According to PW6B95-D3(BJ)//ωB97X-D3(BJ), the gas-phase reaction MoOF4 + HOSiH2OSiH2OH → Mo(OSiH2OSiH2OH)(OH)F4 (path: proton relay through the neighboring OH; second reactant: a molecular model of a pair of neighbouring silanols; surface modeled: silica) (remark: not checked against measurements; the direct proton transfer may be lower) has a 298 K activation enthalpy for the singlet channel measured from the separated-reactant asymptote of 43.2 kJ/mol.
At the rev-vdW-DF2 level, the dissociation of adsorbed SiH₂N(C(CH₃)(NCH(CH₃)₂))(CH(CH₃)₂) into adsorbed iPr-amd and adsorbed SiH₂ on Ni/Si-terminated NiSi(111) (iPr-amd: N,N'-diisopropylacetamidinate) (remark: this method missed its lab check) shows an energy barrier for the surface reaction from the adsorbed initial state of 0.70 eV.